formula; space group; theory; crystal density [g/cm³]; E_compound − E_competing phases [meV/atom]
MgNi₇Ti₄O₁₆ (magnesium nickel titanium oxide); R3̄m; DFT-HSE06; 5.06; 0